## rhombohedral InGaSeTe in R3m, #160
MACE-MPA-0+D3(BJ) (machine-learned potential) results
formation energy per atom: -0.42 eV per atom

## Mo3VS8 in Imm2
r2SCAN+D3(BJ) results
formation energy per atom: -1.06 eV per atom

## hexagonal aluminium vanadate (AlVO4) in P63mc, #186
PBE results
formation energy per atom: -2.65 eV per atom

## chlorargyrite (silver(I) chloride), relaxed from the rocksalt structure
PBE results
formation energy per atom: -0.50 eV per atom
experimental value: formation enthalpy = -127 kJ/mol (cubic, 298 K)